DFT results

Within PET-OMat-S (machine-learned potential), Co6CuRuAl4 intermetallic (space group I4mm) is found to have a formation energy from the elements of -0.24 eV per atom.
Within PBEsol, Mo2TiS5Se (space group Cm) (remark: doubtful: it includes the strain energy of another functional's geometry) is found to have a formation energy from the elements of -0.92 eV per atom.
CaCuAgSi2 (calcium copper silver silicide) (space group I-4m2) was studied in PBEsol, where its formation energy from the elements equals -0.37 eV per atom.
In3AlP2As2 (space group R3m) was studied in optB88-vdW (remark: doubtful: it includes the strain energy of another functional's geometry), where its formation energy from the elements equals -0.29 eV per atom.
Within PBEsol, VPt4 intermetallic (space group I4/m) is found to have a formation energy from the elements of -0.38 eV per atom.
Within SevenNet-l3i5+D3(BJ) (machine-learned potential), Pb2HfTiO6 (lead hafnium titanium oxide) (space group Imm2) is found to have a formation energy from the elements of -2.40 eV per atom.
Within PET-OMat-S (machine-learned potential), Hg4ZnS2Se3 (space group Imm2) is found to have a formation energy from the elements of -0.27 eV per atom.
Within HSE06, TiAlSi (titanium aluminum silicide) (space group P3212) (remark: doubtful: it includes the strain energy of another functional's geometry) is found to have a formation energy from the elements of -0.35 eV per atom.
Within PBEsol, LiLa2CuO2S2 (space group P-4m2) is found to have a formation energy from the elements of -2.33 eV per atom.
Ag6InSn intermetallic (space group Fm-3m) was studied in PBEsol, where its formation energy from the elements equals -0.04 eV per atom.
CdMnTe2 (space group Pmm2) was studied in r2SCAN+rVV10 (remark: not the ground state), where its formation energy from the elements equals -0.52 eV per atom.
Within PBEsol, BaIn2O4 (barium indium oxide) (space group I41/amd) is found to have a formation energy from the elements of -1.93 eV per atom.
Ba3BN3 (space group P4/mmm) was studied in r2SCAN, where its formation energy from the elements equals -1.01 eV per atom.
AlSc4InN6 (aluminum scandium indium nitride) (space group P3m1) was studied in LDA (remark: doubtful: it includes the strain energy of another functional's geometry), where its formation energy from the elements equals -1.82 eV per atom.
Ca3Pb6BiSb2 (calcium lead bismuth antimonide) (space group C2/m) was studied in TM (remark: doubtful: it includes the strain energy of another functional's geometry), where its formation energy from the elements equals -0.40 eV per atom.
Within PBEsol, Hf2Ta3WC6 (hafnium tantalum tungsten carbide) (space group P-3m1) is found to have a formation energy from the elements of -0.67 eV per atom.
AlGa3Se6 (aluminum gallium selenide) (space group P1) was studied in PET-OMAD-S (machine-learned potential), where its formation energy from the elements equals -0.62 eV per atom.
Within mBEEF, Rb2ZrClI4Br (space group I4mm) is found to have a formation energy from the elements of -1.69 eV per atom.
CaAl2Ga4 intermetallic (space group I4/mmm) was studied in r2SCAN, where its formation energy from the elements equals -0.15 eV per atom.
Within r2SCAN, ZrPtZn (space group Cmcm) is found to have a formation energy from the elements of -0.92 eV per atom.
La2ScGe2 (lanthanum scandium germanide) (space group Immm) was studied in optB86b-vdW (remark: doubtful: it includes the strain energy of another functional's geometry), where its formation energy from the elements equals -0.79 eV per atom.
La2Ga3C (lanthanum gallium carbide) (space group Imm2) was studied in MS0, where its formation energy from the elements equals -0.29 eV per atom.
Sr2Mg2Zn3AgSi4 (space group Cm) was studied in PET-MAD-S 1.6 (machine-learned potential), where its formation energy from the elements equals -0.29 eV per atom.
Within r2SCAN+SOC, MgCdHg2Te4 (magnesium cadmium mercury telluride) (space group I-42m) (remark: doubtful: it includes the strain energy of another functional's geometry) is found to have a formation energy from the elements of -0.51 eV per atom.